* low-density non-crystalline InGaZnO₄ (mass density 4.75 g/cm³), Ga atom (bonded to 4 O at 1.81 to 1.86 Å), quenched structure 3, no defects: DFT-r2SCAN (remark: such values missed their lab check; a learned potential made the glass) ⁷¹Ga C_Q 11.4 MHz, η (EFG) 0.50
* amorphous InGaZnO_x (In/Ga/Zn molar ratio 4/2/3), O atom (neighbours Zn at 1.90 Å (which has 4 O), In at 2.13 Å (5 O), In at 2.15 Å (6 O); 2.57 Å from the defect) at interstitial H (charge -1; as H on metal; nearest metals Zn at 1.6 Å, In at 2.1 Å, In at 2.9 Å, In at 3.0 Å and In at 3.1 Å): LAK ΔSCF on r2SCAN geometries (remark: not checked against measurements; a learned potential made the glass; usually not the lowest form at this charge; without the cell's charged background, about 0.2 eV higher per unit of positive charge) oxygen 1s core-level binding energy minus its mean value in the film without defects -0.94 eV
* F-43m phase of SiGe with In-for-Ge substitution at 6.25% of the Ge positions (doping level 1.5×10²¹ cm⁻³), atomically ordered alloy, neutral dopants on a regular lattice, r2SCAN cell of the dopant-free crystal, SOC off: TASK on r2SCAN geometries (remark: the same calculation in HSE06 missed its lab check) rigid-band optical mass of the undoped host at the same hole density 0.321 m_0, rigid-band unscreened plasma energy of the pristine host at equal hole density 2.51 eV
* amorphous InGaZnO_x (In/Ga/Zn molar ratio 2/1/1), O atom (of a hydroxyl; neighbours In at 2.20 Å (which has 5 O), Zn at 2.27 Å (4 O), In at 2.49 Å (6 O); H at 0.977 Å; 0.98 Å from the defect) at interstitial H (charge +1; as a hydroxyl; nearest metals Zn at 2.6 Å, In at 2.6 Å, In at 2.6 Å, Zn at 3.0 Å and Ga at 3.0 Å): DFT-r2SCAN (remark: not checked against measurements; a learned potential made the glass; without the cell's charged background, about 0.2 eV higher per unit of positive charge; with the core hole its sign may differ) ΔEB(O 1s, initial state) with respect to the pristine-film O average 1.00 eV, initial-state oxygen 1s core-electron binding energy minus that of the same atom without the defect 1.11 eV
* the aqueous cleavage of the Si-O bond of SiF3-OAs(OH)2 (a cluster model of arsenic-doped oxide) by OH⁻, 3 further explicit waters, etchant at 1 mol/L, associative path: ωB97M-V/SMD//B3LYP-D4 (remark: this method missed its lab check) relative Gibbs energy of intermediate 3 (adduct, 25 °C, separated reactants = 0) -37.1 kJ/mol, ΔG of adduct intermediate IM4 with respect to the separate reactants at 25 °C -12.7 kJ/mol, ΔG of the product complex vs. separated reactants (25 °C) -69.0 kJ/mol
* bare Pt(111), one impact of a neutral 14.3 eV Xe atom, incident at 45° from the normal, on a line that passes 1.84 Å from Pt at the top and 1.91 Å from Pt at the top, slab at 0 K, at the moment of the greatest force on the projectile: r2SCAN molecular dynamics (remark: one trajectory, not a mean) force felt by the impacting particle 14.7 eV/Å, internuclear distance between the projectile and the closest Pt atom 2.10 Å, signed depth of the projectile from the uppermost host atom (positive downward) -1.56 Å, projectile's kinetic energy 6.22 eV
* decomposition of adsorbed Mo(NH2)(CO)2 to adsorbed Mo(CO)2 and NH2 over the Mo/N-terminated (001) surface of β-Mo2N: rev-vdW-DF2 (remark: this method missed its lab check; the surface itself rearranges) energy barrier for the surface reaction from the adsorbed initial state 1.41 eV
* cyclo[CH₂CH₂CH₂CHCH] adsorbate on tetragonal MoSi₂(112) with Si termination: r2SCAN+rVV10//rev-vdW-DF2 (remark: the same calculation in rev-vdW-DF2 missed its lab check) adsorption energy E_ads (negative = bound) -1.55 eV, formation energy relative to CH₄(g) and H₂(g) 3.88 eV
* one NH3 molecule on free-standing monolayer h-BN with a ten-atom hole (two fused rings) whose 8 rim atoms each carry one H, the relaxed defect's two sides differ, and one is called the upper: HSE06-D3(BJ) on r2SCAN+rVV10 geometries (remark: r2SCAN+rVV10 missed its lab check on the few such cases measured; a lower path may be missing; partly strain, at r2SCAN+rVV10's lattice constant) permeation TS energy (gas-phase reference) 0.051 eV, barrier to pass through the sheet from its physisorption well on the upper side 0.337 eV
* MoBr₄* + H* -> MoBr₃* + HBr* step on the Si-terminated Mo₃Si(110) slab: harmonic transition-state theory on r2SCAN+rVV10//rev-vdW-DF2 (remark: the same calculation in rev-vdW-DF2 missed its lab check on barriers; probably too high; only an estimate, as no saddle converged) log10 k_fwd (s⁻¹ per site, unit coverages) at 200 °C 1.7, log10 k_fwd (s⁻¹ per site, unit coverages) at 300 °C 4.2, log10 k_fwd (s⁻¹ per site, unit coverages) at 400 °C 5.9, log10 of the reverse reaction rate per site in s⁻¹ at unit coverages and 300 °C 6.5
* ZrO₂ (space group #137), Zn incorporated on the Zr sublattice, using elemental reference phases for the atomic chemical potentials: DFT-HSE06 (remark: a hybrid suits this metal reservoir poorly; not checked against measurements) energy of defect formation with the Fermi level at the gap centre 7.23 eV, lowest-formation-energy charge state at midgap -2 e, defect formation energy of the 0 charge state for EF at the valence band edge 9.67 eV, defect formation energy of the -2 charge state for EF at the valence band edge 12.97 eV
* Al(CH₃)₂I adsorbate on Al₃Ta(110), Al-terminated: r2SCAN+rVV10//rev-vdW-DF2 (remark: the same calculation in rev-vdW-DF2 missed its lab check; some starts fell apart, so it may be short-lived) adsorption energy E_ads (negative = bound) -1.78 eV, energy of formation from Al(s), CH₄(g), HI(g) and H₂(g) -1.45 eV
* amorphous SiO₂ surface bearing 4.1 OH groups per nm², reaction O-H* + SiCl4 → O-SiCl3* + HCl (first ligand exchange), slab model with a 1.45 nm² lateral cell: r2SCAN+rVV10 (remark: one patch of a glass that a learned potential made) transition-state interatomic distance of the H–Cl bond made in the reaction 2.40 Å, transition-state interatomic distance of the Si–O bond made in the reaction 1.90 Å, transition-state interatomic distance of the H–O bond made in the reaction 1.44 Å, transition-state interatomic distance of the O–H bond broken in the reaction, smaller of two values 0.98 Å, transition-state interatomic distance of the O–H bond broken in the reaction, larger of two values 1.05 Å, d(Si–Cl) at the TS (bond cleaved) 2.26 Å
* adsorbed CuO on Cu(111): detailed balance with unit sticking on rev-vdW-DF2 (remark: this method missed its lab check on binding energies) common logarithm of the desorption rate coefficient k_des in s⁻¹ at 200 °C -25.5, common logarithm of the desorption rate coefficient k_des in s⁻¹ at 300 °C -18.2, common logarithm of the desorption rate coefficient k_des in s⁻¹ at 400 °C -13.1
* Si(111), with one H on each top Si atom, band of the twist of CH2 bonded to C and N (3 modes per cell) at the reacting site after the step Si-H* + Hf(NEtMe)4 → Si-Hf(NEtMe)3* + HNEtMe, 1.2 nm² cell: r2SCAN+rVV10 (remark: not checked against measurements; this method's intensities are noisy on Si and Ge, and weak ones by twofold or more; the product may have lower forms) IR intensity per cell with the field normal to the surface 1.1 km/mol
* wurtzite GaN (space group P63mc), Fe on Ga's site next to a vacancy of N, charge +3, spin 5/2, about C3v symmetry, nucleus: Fe with 4 N at 1.90 to 2.33 Å and 3 Ga at 2.71 Å, part of the defect and with the most spin: r2SCAN on HSE06 geometries Voronoi spin population of the atom 3.924 electrons
* In₂O₃ in the amorphous phase, O atom (bonded to 3 In; to 4 In without the defect; 3.86 Å from the defect) at interstitial H (charge -1; as a hydroxyl; nearest metals In at 2.6 Å, In at 2.7 Å, In at 2.8 Å, In at 2.8 Å and In at 3.1 Å): HSE06 on r2SCAN geometries (remark: such values missed their lab check; a learned potential made the glass; it may ionize in a larger cell; metals trap two of the electrons, and in HSE06 such forms are almost never as stable as charge +1; includes a lasting rearrangement of the glass) ¹⁷O quadrupolar coupling constant C_Q 5.26 MHz
* gaseous Hf(OEt), name: ethoxohafnium: ωB97X-D3(BJ) charge on the Hf atom from Hirshfeld population analysis (HPA) 0.17 e, stockholder (Hirshfeld) charge on the EtO ligand -0.17 e, Hirshfeld spin density on Hf 0.99, Hirshfeld spin population of the ethoxide ligand 0.00
* the aqueous cleavage of the Ge-Si bond of GeH2(OH)-SiH3 (a cluster model of SiGe) by F⁻, 3 further explicit waters, etchant at 1 mol/L, associative path: PBE0-D3(BJ)/SMD//B3LYP-D4 (remark: this method missed its lab check; ωB97M-V's barriers for Ge and SiGe are far above those from measured etch rates) effective activation Gibbs energy at 25 °C (maximum rise above the lowest preceding minimum, reactants included) 136.5 kJ/mol, log₁₀(k_TST/s⁻¹) per bond (25 °C, [etchant] = 1 M) -11.1
* amorphous Al2O3 with 7.2 OH per nm², SiCl4 adsorbed, 1.11 nm² cell: transition-state theory on HSE06-D3(BJ)//r2SCAN+rVV10 (remark: not checked against measurements; includes a surface proton's move; one patch of a glass that a learned potential made; the slab has a lower form) Arrhenius E_des for intact molecular desorption at 250 °C 0.91 eV, log10(k_des/s⁻¹) for molecular desorption at 150 °C 6.1, log10(k_des/s⁻¹) for molecular desorption at 250 °C 8.2, log10(k_des/s⁻¹) for molecular desorption at 350 °C 9.6, log10(k_des/s⁻¹) for molecular desorption at 450 °C 10.5
* the gas-phase ligand exchange TiF4 + BH3 → TiHF3 + BH2F: collision-limit rate theory on CCSD(T)//ωB97X-D3(BJ) (remark: not checked against measurements; no saddle was found, and the real rate may be far lower) log10 of an upper limit on the rate constant (cm³ molecule⁻¹ s⁻¹) at 100 °C in the high-pressure limit -14.5, log10 of an upper limit on the rate constant (cm³ molecule⁻¹ s⁻¹) at 200 °C in the high-pressure limit -13.1, log10 of an upper limit on the rate constant (cm³ molecule⁻¹ s⁻¹) at 300 °C in the high-pressure limit -12.2, log10 of an upper limit on the rate constant (cm³ molecule⁻¹ s⁻¹) at 400 °C in the high-pressure limit -11.5
* zinc-blende InP, interstitial P, charge +2, spin 1/2, about C3v symmetry, nucleus: In with 4 P at 2.55 to 2.57 Å, 5.76 Å from the atom with the most spin: DD-PBE0 on HSE06 geometries (remark: this charge is never the stable one; the isotropic part lacks core polarization) ¹¹⁵In isotropic hyperfine constant 32.8 MHz, b(¹¹⁵In) (A∥ = a + 2b) 6.07 MHz
* Al3V (space group I4/mmm), 0.2 at.% excess Al, D022 structure: PBEsol + transition-state theory with r2SCAN vibrations (remark: the same calculation in r2SCAN missed its lab check on diffusion in compounds; a lower path may exist) Ea of V net-transport diffusivity (not tracer) at 300 °C, ⊥ c 3.70 eV, log10[D_V (cm² s⁻¹)] for net mass transport, not tracer diffusion, at 100 °C, ⊥ c -51.8, log10[D_V (cm² s⁻¹)] for net mass transport, not tracer diffusion, at 300 °C, ⊥ c -34.3, log10[D_V (cm² s⁻¹)] for net mass transport, not tracer diffusion, at 400 °C, ⊥ c -29.5
* gaseous RhI(CO)2, name: dicarbonyliodorhodium: ωB97M-V without VV10//ωB97X-D3(BJ) electric dipole moment 2.97 D